| compound | symmetry | system | theory | remark | result |
|---|---|---|---|---|---|
| corundum (Al2O3) | - | Hg on the Al site (HgAl), charge 0, spin 1/2, about C1 symmetry, nucleus: O with 4 Al at 1.84 to 2.00 Å, 6.01 Å from the atom with the most spin | r2SCAN on HSE06 geometries | in a test radical the isotropic part was over 25% off the all-electron value | ¹⁷O Fermi contact term -8.17 MHz; ¹⁷O dipolar hyperfine coupling T (A∥ = a_iso + 2T) -4.35 MHz |
| HfZrO4 | Pc | Pt on Hf's site, polar orthorhombic phase, Hf and Zr in alternate (001) planes, charge -1, spin 1/2, about C1 symmetry, nucleus: O with 2 Zr at 2.06 to 2.16 Å and 1 Hf at 2.10 Å, 2.63 Å from the atom with the most spin | PBEsol on HSE06 geometries | - | ¹⁷O Fermi contact term -24.7 MHz; ¹⁷O dipolar hyperfine coupling T (A∥ = a_iso + 2T) -7.79 MHz; eQV_zz/h at the ¹⁷O nucleus -1.49 MHz; spin density integrated over the atom's Voronoi cell 0.056 electrons |
| HfO2 | Pca21 | C on O's site next to Si on Hf's site, charge +1, spin 1/2, on the O site with 4 Hf at a mean 2.18 Å, about C1 symmetry, nucleus: O with 1 C at 1.43 Å and 3 Hf at 2.13 to 2.36 Å, 1.43 Å from the atom with the most spin | r2SCAN on HSE06 geometries | the electron may be partly the host's own; in a test radical the isotropic part was over 25% off the all-electron value | ¹⁷O Fermi contact term -19.7 MHz; ¹⁷O dipolar hyperfine coupling T (A∥ = a_iso + 2T) -14.0 MHz |
| quartz (SiO2) | P3_221 | Sn-Li pair (Sn_Si–Li_i), charge 0, spin 1/2, about C1 symmetry, nucleus: O with 1 Si at 1.60 Å, 1 Li at 1.86 Å and 1 Sn at 2.07 Å, 2.07 Å from the atom with the most spin | r2SCAN on HSE06 geometries | in a test radical the isotropic part was over 25% off the all-electron value | ¹⁷O Fermi contact term -9.82 MHz; ¹⁷O dipolar hyperfine coupling T (A∥ = a_iso + 2T) -1.29 MHz |
| m-ZrO2 | - | W on the Zr site (WZr), charge -1, spin 3/2, about C1 symmetry, nucleus: O with 2 Zr at 2.03 to 2.08 Å and 1 W at 2.06 Å, 2.06 Å from the atom with the most spin | DD-PBE0 on HSE06 geometries | - | ¹⁷O Fermi contact term -0.33 MHz; ¹⁷O dipolar hyperfine coupling T (A∥ = a_iso + 2T) 1.79 MHz; eQV_zz/h at the ¹⁷O nucleus -1.42 MHz; spin density integrated over the atom's Voronoi cell 0.088 electrons |
| β-Ga2O3 | C2/m | Sr on Ga's site, charge +1, spin 1, on the Ga site with 6 O at a mean 2.00 Å, about Cs symmetry, nucleus: O with 3 Ga at 1.87 to 2.08 Å, 2.36 Å from the atom with the most spin, mean of 2 alike | HSE06 | a lower, rearranged state exists | ¹⁷O Fermi contact term -35.2 MHz; ¹⁷O dipolar hyperfine coupling T (A∥ = a_iso + 2T) -27.3 MHz; spin density integrated over the atom's Voronoi cell 0.332 electrons; N_s↑ − N_s↓ in the atom's PAW sphere 0.011 electrons; N_p↑ − N_p↓ in the atom's PAW sphere 0.287 electrons |
| HfSiO4 | I4_1/amd | P-Ti pair (PSi–TiHf), charge -1, spin 1, about Cs symmetry, nucleus: O with 1 P at 1.51 Å and 1 Hf at 2.13 Å, 2.73 Å from the atom with the most spin | DD-PBE0 on HSE06 geometries | - | ¹⁷O Fermi contact term -13.7 MHz; ¹⁷O dipolar hyperfine coupling T (A∥ = a_iso + 2T) -1.21 MHz; eQV_zz/h at the ¹⁷O nucleus -6.11 MHz; spin density integrated over the atom's Voronoi cell 0.026 electrons |